DFT results

monoclinic W3Ta5 (P2/m) was studied in PET-MAD-S 1.6 (machine-learned potential), where its formation energy per atom equals -0.07 eV per atom.